Simulation summary

1. T′-phase praseodymium cuprate, at 300 kelvin: DFT (r2SCAN) lattice component of thermal conductivity (κ$_{l}$) 7.4 W/(m K), lattice thermal conductivity κ$_{l}$ in the absence of isotopic disorder 7.4 W/(m K), lattice thermal conductivity κ$_{L}$ for 100 nm grains 5.3 W/(m K), lattice contribution to the thermal diffusivity 3.0 mm²/s, C$_{V}$ 2.48 MJ/(m³ K), anharmonic phonon linewidth as a percentage of phonon frequency (weighted by heat capacity) 2.6
2. ZrGeTeSe3 (space group Cmc21), at 300 K: r2SCAN+rVV10 lattice component of thermal conductivity (κ$_{l}$) 4.8 W/(m K), lattice thermal conductivity κ$_{l}$ in the absence of isotopic disorder 4.9 W/(m K), lattice thermal conductivity κ$_{L}$ for 100 nm grains 2.9 W/(m K), lattice contribution to the thermal diffusivity 3.1 mm²/s, C$_{V}$ 1.53 MJ/(m³ K), anharmonic phonon linewidth as a percentage of phonon frequency (weighted by heat capacity) 1.1
3. monoclinic CuSnF$_{6}$ (space group C2/c), at 300 kelvin: DFT (r2SCAN) lattice component of thermal conductivity (κ$_{l}$) 2.9 W/(m K), lattice thermal conductivity κ$_{l}$ in the absence of isotopic disorder 2.9 W/(m K), lattice thermal conductivity κ$_{L}$ for 100 nm grains 2.4 W/(m K), lattice contribution to the thermal diffusivity 1.1 mm²/s, C$_{V}$ 2.71 MJ/(m³ K), anharmonic phonon linewidth as a percentage of phonon frequency (weighted by heat capacity) 3.7
4. monoclinic Ni$_{19}$Ge$_{12}$ (space group C2), at 300 kelvin: DFT (r2SCAN) (remark: metallic, and in good metals electrons carry most of the heat; the lattice part leaves out scattering by electrons, so may be too high) lattice component of thermal conductivity (κ$_{l}$) 1.4 W/(m K), lattice thermal conductivity κ$_{l}$ in the absence of isotopic disorder 1.4 W/(m K), lattice thermal conductivity κ$_{L}$ for 100 nm grains 1.3 W/(m K), lattice contribution to the thermal diffusivity 0.44 mm²/s, C$_{V}$ 3.13 MJ/(m³ K), anharmonic phonon linewidth as a percentage of phonon frequency (weighted by heat capacity) 4.4
5. Na4GeO4 (space group P-1), at 300 K: DFT (r2SCAN) lattice thermal conductivity along the a axis 3.4 W/(m K), κ$_{L}$,b 3.5 W/(m K), lattice thermal conductivity κ$_{l}$ in the c direction 3.5 W/(m K)
6. GaRhSe3 (space group Pnma), at 600 K: r2SCAN+rVV10 lattice component of thermal conductivity (κ$_{l}$) 4.9 W/(m K), lattice thermal conductivity κ$_{l}$ in the absence of isotopic disorder 5.0 W/(m K), lattice thermal conductivity κ$_{L}$ for 100 nm grains 3.3 W/(m K), lattice contribution to the thermal diffusivity 2.9 mm²/s, C$_{V}$ 1.73 MJ/(m³ K), anharmonic phonon linewidth as a percentage of phonon frequency (weighted by heat capacity) 1.4
7. monoclinic MgFeGe$_{2}$O$_{6}$ (space group C2/c), at 600 kelvin: r2SCAN+U lattice thermal conductivity along the a axis 4.5 W/(m K), κ$_{L}$,b 4.2 W/(m K), lattice thermal conductivity κ$_{l}$ in the c direction 6.3 W/(m K)
8. Sc7BCl12 (space group R3), at 300 K: DFT (r2SCAN) lattice thermal conductivity along the a axis 2.0 W/(m K), κ$_{L}$,b 2.0 W/(m K), lattice thermal conductivity κ$_{l}$ in the c direction 2.4 W/(m K)